Simulation summary

TM run on NbOBr2 (niobium oxide dibromide) (P-1), two-dimensional crystal, 1 monolayer (remark: doubtful) finished: m_h* (harmonic average over directions) = 5.294 m0
r2SCAN run on Ca2SnO4 (calcium orthostannate) (Pbam), vanadium substituting for Ca, 1-in-8 replacement finished: energy of substitution = 2.86 eV